Computed values

With DFT-HSE06, we obtain for a titanium monovacancy in anatase titania (space group No. 141) (net spin 1 μB at charge -1 and 0 μB at charge -2, in a metastable form at charge -2) (remark: one charge is never the lowest (negative U); such energies were too low in their lab check) a vertical photoionization energy (electron release from charge -2) of 2.89 eV.

Calculations on substitutional chromium on the lanthanum site in hexagonal lanthana (space group No. 164) (net spin 1 μB at charge +2 and 2 μB at charge +1) with DFT-r2SCAN (remark: the host also self-traps holes; such energies were too low in their lab check) yield a vertical photoionization energy (hole release from charge +2) of 2.16 eV.

With DFT-r2SCAN, we obtain for an interstitial hydrogen atom next to an oxygen monovacancy in monoclinic hafnia (on the O site with 3 Hf neighbours at a mean 2.08 Å, net spin 0 μB at charge +1 and 1 μB at charge 0) (remark: one charge is never the lowest (negative U); such energies were too low in their lab check) a vertical photoionization energy (electron release from charge 0) of 1.01 eV.

With DFT-r2SCAN, we obtain for an oxygen monovacancy next to substitutional gallium on the hafnium site in HfZrO4 (HZO) (space group No. 7) (on the O site with 2 Hf + 1 Zr neighbours at a mean 2.11 Å, net spin 1 μB at charge -2 and 0 μB at charge -3) (remark: it has rearranged away from the named sites; such energies were too low in their lab check) a vertical photoionization energy (electron release from charge -3) of 0.87 eV.

Calculations on substitutional nitrogen on the oxygen site in bixbyite indium(III) oxide (space group No. 206) (net spin 1 μB at charge 0 and 0 μB at charge -1) with DD-r2SCAN (remark: such values missed their lab check) yield a vertical photoionization energy (electron release from charge -1) of 2.00 eV.

With HISS, we obtain for an interstitial carbon atom next to a substitutional nitrogen impurity in Si (silicon) (net spin 1 μB at charge 0 and 0 μB at charge -1) (remark: such values missed their lab check) a vertical photoionization energy (electron release from charge -1) of 0.32 eV and a vertical emission energy if radiative (hole capture at charge -1) of 1.10 eV.

With DD-r2SCAN, we obtain for an interstitial hydrogen atom in 2H-molybdenum disulphide (net spin 0 μB at charge +1 and 1 μB at charge 0) (remark: such values missed their lab check) a vertical photoionization energy (electron release from charge 0) of 1.17 eV and a vertical emission energy if radiative (hole capture at charge 0) of 0.19 eV.

With DFT-r2SCAN, we obtain for an oxygen monovacancy next to substitutional germanium on the silicon site in quartz (silicon dioxide) (space group No. 154) (net spin 0 μB at charge 0 and 1 μB at charge -1) (remark: the same atoms are lower as another defect; such energies were too low in their lab check) a vertical photoionization energy (electron release from charge -1) of 2.61 eV and a vertical emission energy if radiative (hole capture at charge -1) of 4.00 eV.